Computed values

Crystal & System & Theory & Remark & Result \\
\hline
amorphous SiO$_2$ with 4.1 OH/nm² & reaction Mo(CO)6 → Mo(CO)5* + CO at a full inhibitor layer of trimethoxy(phenyl)silane (bound by SiPh(OMe)3 + H* → SiC8H11O2* + CH4O; 2.1 per nm²), 1.45 nm² cell & ωB97M-V//r²SCAN+rVV10 & not checked against measurements; from a constrained structure, not a true saddle; one patch of a glass that a learned potential made; the slab has a lower form & E$_{TS}$ − E(separated reactants) 0.98 eV; E$_{TS}$ − E$_{IS}$, with the adsorbed state as initial state (IS) 1.64 eV; shift of the transition-state energy by the inhibitor, inhibited less uninhibited surface, each at its best site 0.77 eV \\
Cl-terminated Si(100)-(2×1), one Cl per dimer atom & etch step (*Si)SiCl3 + Cl(g) → *Si• + SiCl4(g) (Cl• breaking the last Si-Si back bond; once the site has reacted with 2 Cl2), 1.18 nm² cell & transition-state theory on rev-vdW-DF2//r²SCAN+rVV10 & r2SCAN+rVV10 missed its lab check on barriers; includes the strain of a crowded layer; semilocal DFT tends to lower or remove radicals' barriers & log10 k$_{ads}$→TS (s⁻¹) at 25 °C, adsorbed state as reactant 6.8; log10 k$_{ads}$→TS (s⁻¹) at 250 °C, adsorbed state as reactant 9.2; log10 k$_{ads}$→TS (s⁻¹) at 600 °C, adsorbed state as reactant 10.5 \\
clean (0001) facet of Co & reaction MoCl5 → MoCl5* (between the inhibitors) at a full inhibitor layer of acetic acid (bound by AcOH → C2H3O2* + ½ H2; 6.8 per nm²), less one molecule per cell,, 1.47 nm² cell, gas at 10 Pa & transition-state theory on optB88-vdW//r²SCAN+rVV10 & not checked against measurements; from a constrained structure, not a true saddle; other bonds change too; the inhibitors move aside, over an unknown barrier; the top may be a constrained point on the way into the layer; with estimated vibrations & log10 of the rate constant of the reverse reaction in s⁻¹ at 400 °C 6.3 \\
amorphous InGaZnO$_4$ with a low mass density of 4.75 g cm⁻³ & Zn atom (bonded to 4 O at 1.91 to 2.25 Å), defect-free, quenched sample 8 & LAK on r²SCAN geometries & such values missed their lab check; a learned potential made the glass & electric quadrupole interaction constant C_Q(⁶⁷Zn) 33.5 MHz \\